First-principles data

crystal, system, theory, ¹⁴N isotropic hyperfine coupling constant [MHz], b(¹⁴N) in A∥ = a + 2b [MHz], ¹⁴N quadrupole coupling constant e²qQ/h [MHz], local spin population from Voronoi analysis [electrons]
beta-silicon nitride, "interstitial silicon, charge -1, spin 1/2, about Cs symmetry, nucleus: N with 3 Si at 1.74 to 1.76 Å, 2.89 Å from the atom with the most spin", PBEsol on HSE06 geometries, -0.71, -0.09, -2.50, -0.001